{"compound": "reaction HI* → H* + I* on Al/Sc-terminated Al3Sc(111) precovered with 6.0 I per nm²", "system": "1.16 nm² cell", "method": "harmonic transition-state theory on r2SCAN+rVV10//rev-vdW-DF2", "remark": "the same calculation in rev-vdW-DF2 missed its lab check on clean surfaces' barriers", "log10 k_fwd (s⁻¹) at 200 °C": 11.9, "log10 k_fwd (s⁻¹) at 300 °C": 12.0, "log10 k_fwd (s⁻¹) at 400 °C": 12.2, "log10 of the reverse rate constant in s⁻¹ at 300 °C, per site at unit coverages": 1.2, "common logarithm of the reaction probability per surface collision from the gas phase at 300 °C, layer blocking not included": -0.6}
{"compound": "hydroxylated monoclinic (-111) HfO2 with surface densities of 2.3 × 10¹⁴ cm⁻² terminal OH, 2.3 × 10¹⁴ cm⁻² bridging OH and 2.3 × 10¹⁴ cm⁻² H2O", "system": "C atom (bonded to H and 2 C; one of 3 alike) of intact adsorbed pyridine, coverage 0.76 per nm²", "method": "r2SCAN+rVV10", "length of the C–H bond [Å]": 1.08, "minimum bond distance r_min(C–C) [Å]": 1.38, "C-C bond length (max) [Å]": 1.39, "height above the topmost non-hydrogen atom of the adsorbate-free surface [Å]": 2.6}
{"compound": "amorphous ternary oxide containing gallium and zinc in a mole ratio of 1 to 2", "system": "O atom (bonded to 2 Ga and 1 Zn at 1.85 to 1.96 Å), defect-free, quenched sample 4", "method": "DFT-r2SCAN", "remark": "such values missed their lab check; a learned potential made the glass", "C_Q (e²qQ/h) of ¹⁷O [MHz]": 4.11, "electric field gradient asymmetry parameter": 0.44}
{"compound": "B-substituted Si site at the coincidence heterointerface of Si-terminated CoSi2(111) with body-centered cubic Ta(110)", "system": "one solute atom per 1.22 nm², matched at 5:8 surface cells, rotated by 24.7°, Ta strained by 0.5% and -1.5%", "method": "DFT-r2SCAN", "remark": "not checked against measurements; an idealized interface, with no sites tried inside the Ta; the conductor would break within itself first", "E_seg^FS from substitutional bulk CoSi2 to the Ta fracture surface (negative = favorable) [eV]": -0.57}
{"compound": "Ge vacancy near the interface of pseudomorphic Ge on Si(001)", "system": "8.0 Å into the Ge from interface 1, at a site bonded to 4 Ge", "method": "DFT-HSE06", "remark": "one site in one model; this method missed its lab check", "defect effective U parameter centered on charge state -1 [eV]": 0.20}
{"compound": "amorphous ternary oxide containing gallium and zinc in a mole ratio of 2 to 1", "system": "Ga atom (bonded to 4 O; 3.90 Å from the defect) at an O vacancy holding two H (charge +2; as one H on metal and a hydroxyl; the missing O was bonded to 2 Ga and 2 Zn; nearest metals Ga at 1.9 Å, Zn at 1.9 Å, Ga at 2.4 Å, Zn at 2.5 Å and Zn at 3.3 Å)", "method": "DFT-r2SCAN", "remark": "such values missed their lab check; a learned potential made the glass", "C_Q(⁷¹Ga) [MHz]": 23.9, "electric field gradient asymmetry parameter": 0.24}
{"compound": "clean Ru(10-10) surface after uptake of 2.2 H atoms/nm²", "system": "removal of one surface atom as Ru(g), 0.92 nm² cell", "method": "rev-vdW-DF2//r2SCAN+rVV10", "remark": "not checked against measurements; an upper bound; its electronic state is in doubt; r2SCAN+rVV10's magnetism here may be an artefact", "minimum removal energy over the sites sampled, any ligands coming from the surface [eV]": 8.28}
{"compound": "reduced-density amorphous InGaZnO4 (ρ = 5.53 g cm⁻³)", "system": "Ga atom (bonded to 4 O; 3.26 Å from the defect) at interstitial H (charge +1; as a hydroxyl; nearest metals In at 2.7 Å, In at 2.8 Å, In at 3.0 Å, Ga at 3.2 Å and Ga at 3.3 Å)", "method": "LAK on r2SCAN geometries", "remark": "such values missed their lab check; a learned potential made the glass; includes a lasting rearrangement of the glass", "C_Q(⁷¹Ga) [MHz]": 17.3}
{"compound": "AlClI* → AlCl* + I* on Al/Cu-terminated η2-CuAl(001) (axes b < c < a)", "method": "RPBE//rev-vdW-DF2", "remark": "this method puts whole depositions too far uphill", "reaction energy at infinite separation of the adsorbed species [eV]": -0.06}
{"compound": "amorphous In-Ga-Zn-O (In:Ga:Zn = 2:3:1)", "system": "O atom (bonded to 1 In and 2 Ga; 3.81 Å from the defect) at an O vacancy holding one H (charge +1; as H on metal; the missing O was bonded to 1 In and 2 Ga; nearest metals Ga at 1.6 Å, In at 2.5 Å, Ga at 2.8 Å, Ga at 2.8 Å and In at 3.2 Å)", "method": "DFT-r2SCAN", "remark": "such values missed their lab check; a learned potential made the glass; includes a lasting rearrangement of the glass", "C_Q (e²qQ/h) of ¹⁷O [MHz]": 5.71, "electric field gradient asymmetry parameter": 0.53}
{"compound": "interstitial Si near the interface of Si4O5N2 on Si(001)", "system": "1.2 Å into the Si from interface 1, bonded to 1 N + 1 O + 1 Si at charge +2, bonded to 1 N + 3 Si at charge 0", "method": "TASK", "remark": "one site in one model; the same calculation in HSE06 missed its lab check", "E(+2/0) − E_V, with E_V of Si [eV]": 0.06}
{"compound": "Rh", "space_group": "Fm-3m", "system": "decohesion at a (111) layer of copper atoms substituting for rhodium, 4.0 Cu per nm² or 1 per 4 primitive cells of the plane, neutral cell, cut between atomic planes 2.19 Å apart", "method": "r2SCAN+rVV10 on r2SCAN geometries", "remark": "not checked against measurements; r2SCAN probably overstates the clean faces' magnetism", "energy per unit cross-sectional area to cleave into two relaxed surfaces [J/m^2]": 5.11}